Formula & Case & Theory & Remark & Distance of the departing oxygen atom from the attacked zinc atom [Å] & Interatomic distance from the attacked Zn center to the Cl of the reacting molecule [Å] & Distance d(Cl–H) between the molecule's Cl and the H being transferred [Å] & r(leaving O···transferred H) [Å] \\
\hline
amorphous InGaZnO$_{4}$ network & reaction Zn-O + HCl → Zn-Cl + H-O of one molecule with one Zn-O bond, at one 1.98 Å bond picked as typical, with the attacked Zn bonded to 4 O, and the leaving O to 3 Zn and 1 In at angles of 86°, 109° and 114° to the bond, in the product & r2SCAN+rVV10 & a learned potential made the glass; other bonds change too; the molecule falls apart with no barrier; the attacked bond doesn't fully break & 2.14 & 2.32 & 2.49 & 1.00 \\